Computed values

With DFT-HSE06, we obtain for a C atom (bonded to 1 C at 1.46 Å and 3 Si at 1.89 to 1.91 Å; bonded to the added C; 0.3 Å into the 4H-SiC from the interface) at interstitial C (charge -1; spin moment 1 μB; 1.1 Å into the amorphous SiO2 from the interface) in a stack of SiO₂/4H-SiC(11̄00) (remark: one small model of the interface; includes a wider rearrangement of the stack; atoms move off their sites) an intrinsic-atomic-orbital (IAO) charge of C (ground state) of -0.85 e.